4H-carborundum (P6$_3$mc), Ti$_{\mathrm{Si}}$–Be$_{\mathrm{Si}}$ center, hk configuration on Si sites, total magnetic moment 2 μ_B for q = 0 and 1 μ_B for q = -1 / r2SCAN + one-dimensional multiphonon theory with HSE06 coupling (remark: the spin is unsure; the carrier changes its orbital on the way; from an extrapolated curve; near or past the s-wave limit, so it only shows fast capture; such values missed their lab check badly, and real capture can be far faster) / direct multiphonon capture cross-section at 300 K (hole capture at charge -1): 5.3e-13 cm²
α-Al2O3 (R-3c), Si on Al's site next to interstitial H, net spin 1 μB at charge +1 and 0 μB at charge 0, in a metastable form at charge +1 / r2SCAN + one-dimensional multiphonon theory with HSE06 coupling (remark: one charge is never the lowest (negative U); other routes probably dominate; such values missed their lab check badly, and real capture can be far faster) / direct multiphonon capture cross-section at 300 K (electron capture at charge +1): 2e-14 cm²
monoclinic HfO2 (P21/c), vacancy of O next to interstitial H, on the O site with 3 Hf neighbours at a mean 2.08 Å, net spin 1 μB at charge 0 and 0 μB at charge -1, in a metastable form at charge -1 / HISS + one-dimensional multiphonon theory with HSE06 coupling (remark: one charge is never the lowest (negative U); one vibration describes it poorly; other routes probably dominate; such values missed their lab check badly, and real capture can be far faster) / direct multiphonon capture cross-section at 300 K (electron capture at charge 0): 5.8e-18 cm²
wurtzite gallium mononitride, Fe$_{\mathrm{Ga}}$–B$_{\mathrm{Ga}}$ center, total magnetic moment 5 μB for q = 0 and 4 μB for q = -1 / DD-r2SCAN + one-dimensional multiphonon theory with HSE06 coupling (remark: other routes probably dominate; such values missed their lab check badly, and real capture can be far faster) / direct multiphonon capture cross-section at 300 K (electron capture at charge 0): 3e-18 cm²
zinc-blende gallium monoarsenide (F$\bar{4}$3m), Ta$_{\mathrm{Ga}}$ center, total magnetic moment 0 μB for q = +2 and 1 μB for q = +1 / HSE06 + one-dimensional multiphonon theory (remark: other routes probably dominate; such values missed their lab check badly, and real capture can be far faster) / direct multiphonon capture cross-section at 300 K (hole capture at charge +1): 7.6e-19 cm² / direct multiphonon capture cross-section at 150 K (hole capture at charge +1): 5.6e-19 cm² / direct multiphonon capture cross-section at 450 K (hole capture at charge +1): 7.8e-19 cm² / direct multiphonon capture coefficient at 300 K (hole capture at charge +1): 1.2e-11 cm³/s / activation energy of the capture cross-section near 300 K (hole capture at charge +1): 0.00 eV
alpha-calcium difluoride, F$_{\mathrm{i}}$ center, total magnetic moment 1 μB for q = 0 and 0 μB for q = -1 / DD-r2SCAN + one-dimensional multiphonon theory with HSE06 coupling (remark: from an extrapolated curve; such values missed their lab check badly, and real capture can be far faster) / direct multiphonon capture cross-section at 300 K (hole capture at charge -1): 2.6e-18 cm²
diamond-cubic germanium, In$_{\mathrm{Ge}}$–Al$_{\mathrm{Ge}}$ center, total magnetic moment 1 μB for q = -1 and 0 μB for q = -2 / HISS + one-dimensional multiphonon theory with HSE06 coupling (remark: the pair isn't bound at some charges; from an extrapolated curve; other routes probably dominate; such values missed their lab check badly, and real capture can be far faster) / direct multiphonon capture cross-section at 300 K (hole capture at charge -2): 2.2e-17 cm²
diamond cubic elemental silicon (Fd$\bar{3}$m), C$_{\mathrm{Si}}$–C$_{\mathrm{Si}}$ center, total magnetic moment 0 μB for q = 0 and 1 μB for q = -1 / HISS + one-dimensional multiphonon theory with HSE06 coupling (remark: the spin is unsure; may be a broken-symmetry spin state; the pair isn't bound at some charges; from an extrapolated curve; other routes probably dominate; such values missed their lab check badly, and real capture can be far faster) / direct multiphonon capture cross-section at 300 K (hole capture at charge -1): 5e-20 cm²
hexagonal La2O3 (P-3m1), Co on La's site, net spin 5 μB at charge +3 and 6 μB at charge +2 / r2SCAN + one-dimensional multiphonon theory with HSE06 coupling (remark: the same atoms are lower as another defect; may be a broken-symmetry spin state; the spin is unsure; one charge would lose its carrier to a band; the host also self-traps holes; from an extrapolated curve; such values missed their lab check badly, and real capture can be far faster) / direct multiphonon capture cross-section at 300 K (hole capture at charge +2): 2.5e-22 cm²
β-gallium sesquioxide (C2/m), Be$_{\mathrm{Ga}}$ center, 4-coordinate Ga site, mean Ga–O bond length 1.84 Å, spin-only moments 2 μB (charge +1) and 1 μB (charge 0) / r2SCAN + one-dimensional multiphonon theory with HSE06 coupling (remark: the same atoms are lower as another defect; one charge would lose its carrier to a band; the host also self-traps holes; from an extrapolated curve; such values missed their lab check badly, and real capture can be far faster) / direct multiphonon capture cross-section at 300 K (hole capture at charge 0): 3.1e-19 cm²
β-trisilicon tetranitride, Si$_{\mathrm{N}}$–Mg$_{\mathrm{Si}}$ center, N sublattice position coordinated by 3 Si atoms, mean separation 1.73 Å, total spin magnetization 1 μB (charge state 0), 0 μB (charge state -1), metastable state of the -1 defect / HISS + one-dimensional multiphonon theory with HSE06 coupling (remark: such values missed their lab check badly, and real capture can be far faster) / direct multiphonon capture cross-section at 300 K (electron capture at charge 0): 1.8e-19 cm²
baddeleyite (zirconium(IV) oxide), Pb$_{\mathrm{Zr}}$ center, total magnetic moment 1 μB for q = -1 and 0 μB for q = -2 / HISS + one-dimensional multiphonon theory with HSE06 coupling (remark: one charge is never the lowest (negative U); such values missed their lab check badly, and real capture can be far faster) / direct multiphonon capture cross-section at 300 K (electron capture at charge -1): 4.4e-21 cm²
low quartz (silicon(IV) oxide), Va$_{\mathrm{Si}}$–Zr$_{\mathrm{Si}}$ center, total magnetic moment 1 μB for q = +1 and 0 μB for q = 0 / DD-r2SCAN + one-dimensional multiphonon theory with HSE06 coupling (remark: from an extrapolated curve; such values missed their lab check badly, and real capture can be far faster) / direct multiphonon capture cross-section at 300 K (hole capture at charge 0): 4.5e-16 cm²
B1 magnesium monoxide, Va$_{\mathrm{Mg}}$ center, total magnetic moment 3 μB for q = +1 and 2 μB for q = 0 / r2SCAN + one-dimensional multiphonon theory with HSE06 coupling (remark: one charge would lose its carrier to a band; depends on the cell's size; such values missed their lab check badly, and real capture can be far faster) / direct multiphonon capture cross-section at 300 K (hole capture at charge 0): 1.5e-18 cm²
2H-WSe2 (P63/mmc), interstitial H, net spin 0 μB at charge +1 and 1 μB at charge 0 / HSE06 + one-dimensional multiphonon theory (remark: from an extrapolated curve; near or past the s-wave limit, so it only shows fast capture; such values missed their lab check badly, and real capture can be far faster) / direct multiphonon capture cross-section at 300 K (electron capture at charge +1): 4.1e-13 cm² / direct multiphonon capture cross-section at 150 K (electron capture at charge +1): 7.4e-13 cm² / direct multiphonon capture cross-section at 450 K (electron capture at charge +1): 2.7e-13 cm² / direct multiphonon capture coefficient at 300 K (electron capture at charge +1): 7.3e-06 cm³/s / activation energy of the capture cross-section near 300 K (electron capture at charge +1): -0.03 eV
HfZrO4 (Pc), Au on Hf's site, net spin 0 μB at charge +1 and 1 μB at charge 0 / HISS + one-dimensional multiphonon theory with HSE06 coupling (remark: the host also self-traps holes; near or past the s-wave limit, so it only shows fast capture; such values missed their lab check badly, and real capture can be far faster) / direct multiphonon capture cross-section at 300 K (hole capture at charge 0): 4.3e-14 cm²
wurtzite ZnO (P63mc), Tc on Zn's site, net spin 2 μB at charge +3 and 1 μB at charge +2 / HSE06 + one-dimensional multiphonon theory (remark: the spin is unsure; from an extrapolated curve; other routes probably dominate; depends on where the coupling is taken; such values missed their lab check badly, and real capture can be far faster) / direct multiphonon capture cross-section at 300 K (electron capture at charge +3): 1e-16 cm² / direct multiphonon capture cross-section at 150 K (electron capture at charge +3): 1.6e-16 cm² / direct multiphonon capture cross-section at 450 K (electron capture at charge +3): 8.1e-17 cm² / direct multiphonon capture coefficient at 300 K (electron capture at charge +3): 2.4e-09 cm³/s / activation energy of the capture cross-section near 300 K (electron capture at charge +3): -0.01 eV
cubic yttrium sesquioxide, Si$_{\mathrm{Y}}$ center, Y sublattice position coordinated by 6 O atoms, mean separation 2.28 Å, total spin magnetization 0 μB (charge state -1), 1 μB (charge state -2), metastable state of the -2 defect / DD-r2SCAN + one-dimensional multiphonon theory with HSE06 coupling (remark: it has rearranged away from the named sites; such values missed their lab check badly, and real capture can be far faster) / direct multiphonon capture cross-section at 300 K (electron capture at charge -1): 3.4e-17 cm²
cubic diamond (carbon), Va$_{\mathrm{C}}$–As$_{\mathrm{C}}$ center, total magnetic moment 2 μB for q = +1 and 1 μB for q = 0 / r2SCAN + one-dimensional multiphonon theory with HSE06 coupling (remark: other routes probably dominate; such values missed their lab check badly, and real capture can be far faster) / direct multiphonon capture cross-section at 300 K (hole capture at charge 0): 7.4e-16 cm²
bixbyite diindium trioxide (Ia$\bar{3}$), O$_{\mathrm{i}}$–H$_{\mathrm{i}}$ center, total magnetic moment 1 μB for q = 0 and 0 μB for q = -1 / HSE06 + one-dimensional multiphonon theory (remark: one charge is never the lowest (negative U); the host also self-traps holes; from an extrapolated curve; near or past the s-wave limit, so it only shows fast capture; such values missed their lab check badly, and real capture can be far faster) / direct multiphonon capture cross-section at 300 K (hole capture at charge -1): 6e-14 cm² / direct multiphonon capture cross-section at 150 K (hole capture at charge -1): 6.1e-14 cm² / direct multiphonon capture cross-section at 450 K (hole capture at charge -1): 6.5e-14 cm² / direct multiphonon capture coefficient at 300 K (hole capture at charge -1): 3.1e-07 cm³/s / activation energy of the capture cross-section near 300 K (hole capture at charge -1): 0.01 eV
zinc-blende GaP (F-43m), Mn on Ga's site, net spin 4 μB at charge 0 and 5 μB at charge -1 / r2SCAN + one-dimensional multiphonon theory with HSE06 coupling (remark: from an extrapolated curve; other routes probably dominate; such values missed their lab check badly, and real capture can be far faster) / direct multiphonon capture cross-section at 300 K (hole capture at charge -1): 1.3e-14 cm²
wurtzite aluminium nitride, Va$_{\mathrm{Al}}$–C$_{\mathrm{N}}$ center, total magnetization (μB): 1 for q = +1, 0 for q = 0, metastable minimum for q = +1 / HSE06 + one-dimensional multiphonon theory (remark: it has rearranged away from the named sites; one charge is never the lowest (negative U); the same atoms are lower as another defect; from an extrapolated curve; such values missed their lab check badly, and real capture can be far faster) / direct multiphonon capture cross-section at 300 K (hole capture at charge 0): 3.3e-20 cm² / direct multiphonon capture cross-section at 150 K (hole capture at charge 0): 3e-20 cm² / direct multiphonon capture cross-section at 450 K (hole capture at charge 0): 5.4e-20 cm² / direct multiphonon capture coefficient at 300 K (hole capture at charge 0): 3e-13 cm³/s / activation energy of the capture cross-section near 300 K (hole capture at charge 0): 0.02 eV
zinc-blende GeSi (F$\bar{4}$3m), Va$_{\mathrm{Si}}$–P$_{\mathrm{Ge}}$ center, ordered compound, not a random alloy, M$_{tot}$(q = +1) = 0 μB, M$_{tot}$(q = 0) = 1 μB / HSE06 + one-dimensional multiphonon theory (remark: such values missed their lab check badly, and real capture can be far faster) / direct multiphonon capture cross-section at 300 K (hole capture at charge 0): 3.5e-14 cm² / direct multiphonon capture cross-section at 150 K (hole capture at charge 0): 6.8e-14 cm² / direct multiphonon capture cross-section at 450 K (hole capture at charge 0): 2.4e-14 cm² / direct multiphonon capture coefficient at 300 K (hole capture at charge 0): 6e-07 cm³/s / activation energy of the capture cross-section near 300 K (hole capture at charge 0): -0.03 eV
rutile (titanium(IV) oxide), Hg$_{\mathrm{Ti}}$ center, total magnetic moment 1 μB for q = +1 and 0 μB for q = 0 / DD-r2SCAN + one-dimensional multiphonon theory with HSE06 coupling (remark: one charge is never the lowest (negative U); depends on the cell's size; other routes probably dominate; such values missed their lab check badly, and real capture can be far faster) / direct multiphonon capture cross-section at 300 K (electron capture at charge +1): 3.2e-21 cm²
zircon (ZrSiO$_4$), Va$_{\mathrm{Si}}$ center, total magnetization (μB): 1 for q = -1, 0 for q = -2, metastable minimum for q = -2 / HISS + one-dimensional multiphonon theory with HSE06 coupling (remark: one charge is never the lowest (negative U); one vibration describes it poorly; the repulsion is overstated; depends on where the coupling is taken; such values missed their lab check badly, and real capture can be far faster) / direct multiphonon capture cross-section at 300 K (electron capture at charge -1): 1.3e-20 cm²
rutile SnO2 (P42/mnm), Os on Sn's site, net spin 1 μB at charge +3 and 0 μB at charge +2 / DD-r2SCAN + one-dimensional multiphonon theory with HSE06 coupling (remark: a lower electronic state was found; the repulsion is overstated; such values missed their lab check badly, and real capture can be far faster) / direct multiphonon capture cross-section at 300 K (hole capture at charge +2): 3.4e-23 cm²
boron nitride (F$\bar{4}$3m), B$_{\mathrm{i}}$ center, total magnetization (μB): 0 for q = +1, 1 for q = 0, metastable minimum for q = +1 / HISS + one-dimensional multiphonon theory with HSE06 coupling (remark: the carrier changes its orbital on the way; one vibration describes it poorly; from an extrapolated curve; such values missed their lab check badly, and real capture can be far faster) / direct multiphonon capture cross-section at 300 K (hole capture at charge 0): 1.4e-19 cm²
rhombohedral LaAlO3 (R-3c), Co on Al's site, net spin 2 μB at charge 0 and 3 μB at charge -1, in a metastable form at charge 0 / r2SCAN + one-dimensional multiphonon theory with HSE06 coupling (remark: a lower electronic state was found; other routes probably dominate; such values missed their lab check badly, and real capture can be far faster) / direct multiphonon capture cross-section at 300 K (hole capture at charge -1): 1.7e-16 cm²
sinoite (disilicon dinitride oxide), Sb$_{\mathrm{Si}}$ center, total magnetic moment 0 μB for q = +1 and 1 μB for q = 0 / HSE06 + one-dimensional multiphonon theory (remark: such values missed their lab check badly, and real capture can be far faster) / direct multiphonon capture cross-section at 300 K (hole capture at charge 0): 2.6e-19 cm² / direct multiphonon capture cross-section at 150 K (hole capture at charge 0): 1.1e-19 cm² / direct multiphonon capture cross-section at 450 K (hole capture at charge 0): 7e-19 cm² / direct multiphonon capture coefficient at 300 K (hole capture at charge 0): 2e-12 cm³/s / activation energy of the capture cross-section near 300 K (hole capture at charge 0): 0.05 eV